Simulation summary

Crystal	Symmetry	System	Theory	Remark	Result
bcc Cr	-	-	LDA	doubtful	near-Fermi-level density of states (DOS, window half-width ≈ 0.4 eV) 0.775 states/eV per atom
B31 NiSi	-	-	PBE	-	near-Fermi-level density of states (DOS, window half-width ≈ 0.4 eV) 0.294 states/eV per atom
Hf₂VC₃	P2/m, No. 10	substitutional scandium impurity at the hafnium site (site 2 of 3), Sc doping level: 12.5%	PBE	-	near-Fermi-level density of states (DOS, window half-width ≈ 0.4 eV) 0.326 states/eV per atom
HfZrN	Pmn2₁, No. 31	substitutional tantalum impurity at the zirconium site, 1 in every 8 substituted	r2SCAN	-	near-Fermi-level density of states (DOS, window half-width ≈ 0.4 eV) 0.396 states/eV per atom
Ti2NbCAs2	P3m1	-	PBE	-	near-Fermi-level density of states (DOS, window half-width ≈ 0.4 eV) 0.598 states/eV per atom
NbMoTe₄	P6̄m2, No. 187	substitutional antimony impurity at the tellurium site (next to 3 Mo), 25% Sb-doped, under +2.4% (0001) epitaxial strain	r2SCAN+rVV10	doubtful	near-Fermi-level density of states (DOS, window half-width ≈ 0.4 eV) 0.799 states/eV per atom
Ga4AsSb3	R3m	-	PBEsol	doubtful	near-Fermi-level density of states (DOS, window half-width ≈ 0.4 eV) 0.050 states/eV per atom
ZrNb₃Si₂C₆	P3m1, No. 156	substitutional nitrogen impurity at the carbon site (site 3 of 6), 1 in every 18 substituted	r2SCAN	doubtful: the average over energy may be far from the value at the Fermi level itself, and can even change the other way	near-Fermi-level density of states (DOS, window half-width ≈ 0.4 eV) 0.272 states/eV per atom
Ta₃Nb₃CN₅	P4mm, No. 99	substitutional selenium impurity at the nitrogen site (site 4 of 5), Se doping level: 20%	r2SCAN	-	near-Fermi-level density of states (DOS, window half-width ≈ 0.4 eV) 0.392 states/eV per atom
C15 HfMo₂	-	substitutional titanium impurity at the hafnium site, 1 in every 8 substituted	r2SCAN	-	near-Fermi-level density of states (DOS, window half-width ≈ 0.4 eV) 0.526 states/eV per atom
AgMgZn	Cmcm, No. 63	-	WC	-	near-Fermi-level density of states (DOS, window half-width ≈ 0.4 eV) 0.284 states/eV per atom
Mn₂Co₂₁B₆	Fm3̄m, No. 225	-	PBE	-	near-Fermi-level density of states (DOS, window half-width ≈ 0.4 eV) 1.174 states/eV per atom; degree of spin polarisation around EF -32.34 %; maximum spin magnetic moment on a single atom 2.802 μ_B
ZrHfTi2N4	C2/m	-	RPBE	-	near-Fermi-level density of states (DOS, window half-width ≈ 0.4 eV) 0.386 states/eV per atom
SnGe₇Si₂	R3m, No. 160	substitutional gallium impurity at the silicon site (next to 4 Ge), Ga doping level: 16.7%	GFN1-xTB (tight binding)	-	near-Fermi-level density of states (DOS, window half-width ≈ 0.4 eV) 0.148 states/eV per atom
CuO	P4₂/mmc, No. 131	-	PBE	-	near-Fermi-level density of states (DOS, window half-width ≈ 0.4 eV) 0.562 states/eV per atom
WGeSi	I4mm, No. 107	substitutional manganese impurity at the tungsten site, 1 in every 9 substituted	PW91	-	near-Fermi-level density of states (DOS, window half-width ≈ 0.4 eV) 0.247 states/eV per atom; degree of spin polarisation around EF 13.15 %; total spin magnetic moment of the cell 1.253 μ_B; maximum spin magnetic moment on a single atom 1.470 μ_B